Calculated properties

Within PBE+D3, InAl2GaZn2O8 (#12) (remark: doubtful: it includes the strain energy of another functional's geometry) is found to have a ΔH_mix relative to Zn2GaAl3O8 (R-3m) and Zn2GaIn3O8 (R-3m) of 30.06 meV per atom.